Simulation summary

r2SCAN run on O2V(M1) finished: enthalpy of formation = -2.6 eV per atom; vs experiment: formation enthalpy -2.4653 eV/atom (single crystal, 298.15 K, combustion calorimetry)
r2SCAN run on KO8P2Ta (C2/m) finished: enthalpy of formation = -2.7 eV per atom